DFT results

Nb5AlSn2 (I4/mcm, #140) / DFT-r2SCAN / electrons per atom (filled shells, Nb 4d) 4.3 / band centre from the Fermi level (filled shells, Nb 4d) -2.00 eV / electrons per atom (filled shells, Al 3p) 2.2 / band centre from the Fermi level (filled shells, Al 3p) -2.92 eV / electrons per atom (filled shells, Sn 5s) 1.2 / band centre from the Fermi level (filled shells, Sn 5s) -8.34 eV
C10H9N3O2S2 (P-1) / r2SCAN+rVV10 / electrons per atom (filled shells, C 2p) 2.6 / band centre from the valence band top (filled shells, C 2p) -5.72 eV / electrons per atom (filled shells, H 1s) 0.6 / band centre from the valence band top (filled shells, H 1s) -6.44 eV / electrons per atom (filled shells, O 2p) 4.4 / band centre from the valence band top (filled shells, O 2p) -5.11 eV
Cr3Pt5 (Cmmm, #65) / DFT-r2SCAN / electrons per atom (filled shells, Cr 3d) 4.9 / band centre from the Fermi level (filled shells, Cr 3d) -2.03 eV / electrons per atom (filled shells, Pt 5d) 8.9 / band centre from the Fermi level (filled shells, Pt 5d) -3.75 eV
Sc2VRu3 (Cmmm, #65) / DFT-r2SCAN / electrons per atom (filled shells, Sc 3d) 1.9 / band centre from the Fermi level (filled shells, Sc 3d) -2.12 eV / electrons per atom (filled shells, V 3d) 3.7 / band centre from the Fermi level (filled shells, V 3d) -2.40 eV / electrons per atom (filled shells, Ru 4d) 7.4 / band centre from the Fermi level (filled shells, Ru 4d) -2.32 eV
TiPdCuSn (F-43m) / DFT-r2SCAN / electrons per atom (filled shells, Sn 5s) 1.4 / band centre from the Fermi level (filled shells, Sn 5s) -8.98 eV / electrons per atom (filled shells, Sn 5p) 3.3 / band centre from the Fermi level (filled shells, Sn 5p) -4.19 eV
WRu3Ga2 (P4/mmm) / DFT-r2SCAN / electrons per atom (filled shells, Ga 4p) 2.1 / band centre from the Fermi level (filled shells, Ga 4p) -4.24 eV
Sr3Bi2 (I-42d, #122) / r2SCAN+rVV10 / electrons per atom (filled shells, Bi 6s) 1.8 / band centre from the valence band top (filled shells, Bi 6s) -9.84 eV / electrons per atom (filled shells, Bi 6p) 4.9 / band centre from the valence band top (filled shells, Bi 6p) -1.28 eV
NiRhGe2 (Pmc2_1, #26) / DFT-r2SCAN / electrons per atom (filled shells, Ni 3d) 8.9 / band centre from the Fermi level (filled shells, Ni 3d) -2.26 eV / electrons per atom (filled shells, Rh 4d) 8.4 / band centre from the Fermi level (filled shells, Rh 4d) -2.93 eV / electrons per atom (filled shells, Ge 4s) 1.4 / band centre from the Fermi level (filled shells, Ge 4s) -9.05 eV